Simulation summary

crystal  space group  system  method  remark  result
tetragonal Mo2N  I41/amd  random distribution of Si on the Mo sublattice, Mo-site fraction 18%, overall site fraction 12.0/100  r2SCAN on PBEsol geometries  the perfect host distorts too; even the perfect host changes shape in PBEsol, so it may not keep this structure; a cell changed shape, which a film might not allow  density of states at the Fermi level 0.46 states/(eV atom)
gas-phase dissociative electron attachment e⁻ + SiF3(NHMe) → SiF2(NHMe) + F⁻  -  -  ωB97M-V//ωB97X-D3(BJ)  not checked against measurements  thermochemical threshold at 0 K 3.70 eV
Al  -  substitutional hafnium  GGA-PBEsol  this method missed its lab check  ΔEf at a hydrostatic volume change ΔV/V0 = -1.5% 46 meV; ΔEf at a hydrostatic volume change ΔV/V0 = +1.5% -42 meV; formation energy relative to the unstrained crystal at -2% biaxial strain in the (111) plane 92 meV; formation energy relative to the unstrained crystal at +2% biaxial strain in the (111) plane -31 meV; formation energy relative to the unstrained crystal at -1% strain under [100] uniaxial stress 9 meV; formation energy relative to the unstrained crystal at +1% strain under [100] uniaxial stress -9 meV
InGaZnO4 in the amorphous state  -  O atom (bonded to 2 In and 1 Ga; 2.89 Å from the defect) at interstitial H (charge -1; as a hydroxyl; nearest metals Ga at 2.3 Å, Ga at 2.5 Å, Zn at 2.8 Å, In at 2.9 Å and In at 3.0 Å)  HSE06 on r2SCAN geometries  such values missed their lab check; a learned potential made the glass; it may ionize in a larger cell; metals trap two of the electrons, and in HSE06 such forms are almost never as stable as charge +1; includes a lasting rearrangement of the glass  ¹⁷O QCC (C_Q) -5.58 MHz
cubic W  Im-3m  [100] tensile test under a steady hydrostatic tensile preload of 2 GPa, otherwise free to deform, stress and strain zeroed after preloading  r2SCAN meta-GGA  -  strain enthalpy at 1% tensile strain 2.2 meV per atom; strain enthalpy at 2.5% tensile strain 13.3 meV per atom; strain enthalpy at 5% tensile strain 49.2 meV per atom; strain enthalpy at 7.5% tensile strain 102.5 meV per atom; strain enthalpy at 10% tensile strain 168.1 meV per atom; strain enthalpy at 12.5% tensile strain 238.6 meV per atom
gas-phase reaction RuH2(CO)⁻ → RuH(CO)⁻ + H  -  -  ωB97M-V//ωB97X-D3(BJ)  not checked against measurements; a ground state's spin is unsure  D(0 K) 2.85 eV
pre-reactive complex for the protonolysis reaction BCl3 + NH3 → BCl2NH2 + HCl in the gas phase  -  singlet state  PW6B95-D3(BJ)//ωB97X-D3(BJ)  not checked against measurements  H − H(separated reactants) at 298 K -94.7 kJ mol⁻¹
non-polar orthorhombic (Pbcn) HfO2 with Y on 3.12% of the cation sites and Ta on 3.12% of the cation sites  -  stress-free, one quasi-random Hf30YTaO64 cell  HSE06 on r2SCAN+rVV10 geometries  not checked against measurements  energy relative to the polar orthorhombic Pca2_1 phase -7.2 meV per formula unit
dissociation of CH4* into CH3* and H* on the Si-terminated HfSi(210) surface (lattice parameters b < c < a)  -  -  rev-vdW-DF2  -  C–H distance in the transition state, breaking bond 1.72 angstrom; imaginary frequency of the transition state (magnitude, rigid slab) 581 cm^-1; net adsorbate charge at the transition state from Bader analysis -0.73 e; change in forward activation energy on including zero-point energy -0.17 eV
substrate-free ZrO2 film 8 cation layers thick, cut parallel to the (110) plane of the cubic Fm-3m crystal  -  surface loading of 3 H2O for every 36 Å² of each face  one-shot HSE06 on r2SCAN+rVV10 orbitals and geometries  the same calculation in r2SCAN+rVV10 missed its lab check; the film left that phase as it relaxed, and what it became depends on the search; rough, as the bare film leaves this phase  E_ads per H2O on the clean slab (negative if exothermic) -1.256 eV
clean GaAs(110) surface  -  O atom (in O2; bonded to O, and to As and Ga of the surface) of reacted O3 (split into O2 (on As and Ga) and O (on Ga)), adsorbed at an areal density of 0.74/nm²  HSE06 ΔSCF on r2SCAN+rVV10 geometries  its lab check passed, but had no case like this; other products may be lower; less sure, as electrons probably drifted into a level that the hole pulls down  O 1s binding energy (referenced to the vacuum level of the adsorbate-free surface, calibrated to one measured line) 537.74 eV
reactant complex of the gas-phase oxidative addition Rh(Me-amd)(CO)2 + HCl → RhH(Me-amd)Cl(CO)2  -  singlet; Me-amd: N,N'-dimethylacetamidinate  PBE0-D3(BJ)//ωB97X-D3(BJ)  not checked against measurements  H − H(separated reactants) at 298 K -32.7 kJ mol⁻¹
m-HfO2  -  V_O, 3-fold O site, q = +2, 1e20 cm⁻³ defects, no phonon-carrier scattering  PBEsol (partly with r2SCAN force constants) + T-matrix and Boltzmann transport  the same calculation in r2SCAN missed its lab check on dopants that give free carriers; the defect's scattering is probably a little low; the host's anharmonic force constants fit less well than usual; a lower structure may have been missed; this charge state may not be the stable one  defect contribution to the mean phonon scattering rate at 1.5 THz 4.1 ns⁻¹; defect contribution to the mean phonon scattering rate at 2 THz 16 ns⁻¹; defect contribution to the mean phonon scattering rate at 3 THz 58 ns⁻¹; defect contribution to the mean phonon scattering rate at 4 THz 73 ns⁻¹; defect contribution to the mean phonon scattering rate at 6 THz 98 ns⁻¹; defect contribution to the mean phonon scattering rate at 8 THz 120 ns⁻¹
stepped silicon (001)-(2×1) surface, rebonded SB edge structure, all other surface sites capped by H  -  reaction SiH2Cl2(g) → SiH2Cl* + Cl* (dissociative adsorption) at the two atoms of the upper terrace's last dimer (bare Si and bare Si), lateral cell area of 4.73 nm²  r2SCAN+rVV10  not checked against measurements  adsorption energy prior to reaction, negative for binding -0.30 eV; product energy referenced to the separated reactants -2.29 eV
gaseous RhH3  -  name: rhodium trihydride  CCSD(T)//ωB97X-D3(BJ)  not checked against measurements  first vertical ionization energy 9.44 eV; adiabatic IE with rearrangement upon ionization 8.60 eV; E(neutral) − E(anion) with both at the neutral equilibrium geometry 0.18 eV; electron affinity E(optimized neutral) − E(optimized anion) 0.40 eV; anion vertical electron detachment energy (VEDE) 2.80 eV
reaction Rh(PF3)* → Rh* + PF3* on Rh(111) precovered with 3.0 PF3 per nm²  -  lateral cell area: 1.01 nm²  rev-vdW-DF2  this method missed its lab check on clean surfaces' barriers; the layer rearranges into a higher form than its reference, and a lower one may exist; no saddle, and the path may rise further  Ea along the proposed path (from the adsorbed reactant) 0.37 eV; highest energy on the proposed pathway, referenced to products adsorbed on separate slabs 0.48 eV